First-principles data

At the PBEsol level, Na2TaNbO6 (space group P4/m) (remark: doubtful: the cell and its end members may not have kept one structure) shows an energy of mixing from NaTaO3 and NaNbO3 in the P4/mbm structure of 0.350 meV/atom.